Computed values

| crystal | case | functional | remark | +1/-1 CTL referenced to the 4H-SiC VBM [eV] |
|---|---|---|---|---|
| N_C near the interface of SiO2 with the polar (0001) and (000-1) faces of 4H-SiC | 3.9 Å from the SiO2/4H-SiC(0001) interface (Si face, interface 1), on the SiC side, site bonded to 4 Si | HISS | one site in one model; the same calculation in HSE06 missed its lab check | 3.61 |